With r2SCAN meta-GGA, we obtain for trigonal Fe2Si (diiron silicide) in No. 164 (+1% biaxial strain in the (0001) plane) (remark: doubtful) an E_strained − E_unstrained of 9.770 meV/atom and a ⟨σ_∥⟩ (tension positive) of -2.311 GPa. Calculations on orthorhombic Hf2CrN3 in No. 71 (+1.5% biaxial strain in the (001) plane, other dimensions held) with GGA-PBEsol (remark: doubtful: two programs disagree under PBEsol) yield an E_strained − E_unstrained of 8.901 meV/atom. Calculations on Al3PSb2 in Imm2 (+4.5% biaxial strain in the (001) plane) with r2SCAN meta-GGA yield an E_strained − E_unstrained of 30.56 meV/atom and a ⟨σ_∥⟩ (tension positive) of 3.965 GPa. With vdW-DF3-opt2, we obtain for Rb2Ag2SeTe in P-6m2 (-1% biaxial strain in the (10-10) plane) an E_strained − E_unstrained of 0.913 meV/atom and a ⟨σ_∥⟩ (tension positive) of -0.478 GPa. With r2SCAN meta-GGA, we obtain for tetragonal Mg2AgGaSe4 in No. 121 (+1.12% shear strain between [100] and [001]) an E_strained − E_unstrained of 0.249 meV/atom and a shear stress τ of 0.277 GPa. With BLYP, we obtain for AlBN2 in P-4m2 (+0.75% biaxial strain in the (110) plane) an E_strained − E_unstrained of 1.287 meV/atom and a ⟨σ_∥⟩ (tension positive) of 3.364 GPa. With GGA-PBEsol, we obtain for monoclinic LaCuSnS3 in No. 11 (-2% biaxial strain in the (001) plane) an E_strained − E_unstrained of 3.589 meV/atom and a ⟨σ_∥⟩ (tension positive) of -1.302 GPa. With PET-OMAD-S (machine-learned potential), we obtain for Mg2AgAlSe4 in I-42m (+2.4% biaxial strain in the (001) plane) an E_strained − E_unstrained of 3.896 meV/atom and a ⟨σ_∥⟩ (tension positive) of 0.998 GPa.